Simulation summary

bare (100)-oriented germanium surface with asymmetric dimers in a primitive (2×2) pattern, Hf atom (in C6H18HfN3; bonded to 3 N, and to 2 Ge of the surface) of the adsorbed product of the step Hf(NMe2)4 → Hf(NMe2)3* + NMe2*, coverage 0.78 × 10¹⁴ cm⁻²; r2SCAN ΔSCF on r2SCAN+rVV10 geometries (remark: its lab check passed, but had no case like this; its calibration, in a metal, may not carry over; the product may have lower forms; less sure, as electrons probably drifted into a level that the hole pulls down; less sure for a transition metal in a compound); core-level Hf 4f7/2 binding energy (from the vacuum level of the adsorbate-free surface, calibrated to one measured line): 20.70 eV
a-SiO₂ with OH coverage of 4.1 nm⁻², Hf atom (bonded to 4 F, and to 2 O of the surface) of intact adsorbed HfF4, coverage 0.69 × 10¹⁴ cm⁻²; PBEsol ΔSCF on r2SCAN+rVV10 geometries (remark: its lab check passed, but had no case like this; one small patch, and a learned potential made the glass; the surface is metastable, as it has a lower form; its calibration, in a metal, may not carry over; less sure for a transition metal in a compound); core-level Hf 4f7/2 binding energy (from the vacuum level of the adsorbate-free surface, calibrated to one measured line): 22.84 eV
hydroxylated m-HfO₂(1̄11) slab with 2.3 singly coordinated and 2.3 bridge-bonded OH groups per nm² of surface, surface Hf atom (bonded to 6 O, and to 2 O of the adsorbate; 1.6 Å below the adsorbate-free surface's top heavy atom) beside the adsorbed product of the step O-Hf(NEtMe)3* + O3 → O-Hf(NEtMe)2(NMeCHMe-OOOH)* (earlier: Hf(NEtMe)4 binds at O-H and loses NEtMe as HNEtMe), coverage 0.76 × 10¹⁴ cm⁻²; HSE06 ΔSCF on r2SCAN+rVV10 geometries (remark: its lab check passed, but had no case like this; its calibration, in a metal, may not carry over; the product may have lower forms; less sure for a transition metal in a compound); core-level Hf 4f7/2 binding energy (from the vacuum level of the adsorbate-free surface, calibrated to one measured line): 21.64 eV
amorphous Si3N4 with 4.3 NH2 and 4.3 NH per nm², Hf atom (bonded to 4 I, and to 2 N of the surface) of intact adsorbed HfI4, coverage 0.86 per nm²; HSE06 ΔSCF on r2SCAN+rVV10 geometries (remark: its lab check passed, but had no case like this; one small patch, and a learned potential made the glass; the surface is metastable, as it has a lower form; its calibration, in a metal, may not carry over; at best metastable, as a reacted form is lower; less sure, as electrons probably drifted into a level that the hole pulls down; less sure for a transition metal in a compound); core-level Hf 4f7/2 binding energy (from the vacuum level of the adsorbate-free surface, calibrated to one measured line): 20.94 eV